Computed values

Co3RhAl4 (space group Im-3m), -2.25% biaxial strain in the (110) plane; PBEsol; density of states within about 0.2 eV of the Fermi level: 0.391 states/eV per atom
alpha-quartz silica (space group P3221); PBE; bulk modulus: 31 GPa [observed: bulk modulus = 36.4 GPa (quartz)]
hafnium ditelluride (space group P-3m1); rev-vdW-DF2 (remark: without LO-TO splitting); highest zone-center phonon frequency: 170 cm⁻¹
InGaSe2, 2D slab, +0.75% biaxial strain in its plane; HSE06+D3(BJ); calculated band gap: 2.43 eV
HZO (space group P-4m2), +1.5% biaxial strain in the (001) plane; LDA; energy relative to the unstrained cell: 8.759 meV/atom; mean in-plane stress, positive in tension: 8.967 GPa
sodium ferrite (space group C2/m); LAK; largest spin moment on one atom: 4.126 μB [observed: NaFeO2 (β, Pna21): ordered moment = 4.2 μB (for Fe, 290 K)]
In3GaTeSe3 (space group P3m1), -2% uniaxial strain along [0001]; PBE+D3(BJ) (remark: doubtful: the gap is so narrow that the bands may be inverted); hole mass (harmonic mean over directions): 0.071 m_e
ZrMoSe2Te2, sheet; LDA; calculated band gap: 0.00 eV